Calculated properties

Al$_{3}$Ir/a-ZrO$_{2}$ stack by r2SCAN with HSE06 band edges (remark: a learned potential made the glass; doubtful) -> hole barrier 4.25 eV
Ti$_{2}$AlN(0001) on top of LaZn(111) by r2SCAN+rVV10 -> work of separation 3.17 J/m², shortest distance across 2.71 Å, contact potential 1.48 eV
SiC(110) [F$\bar{4}$3m] on top of NaBr(100) by r2SCAN+rVV10 -> work of separation 0.353 J/m², shortest distance across 2.53 Å, interface dipole 1.13 eV
P63/mmc Mg(0001) on Cmcm Al2TiO5(010) by r2SCAN+rVV10 (remark: this method failed a lab check: work of separation) -> work of separation 0.957 J/m²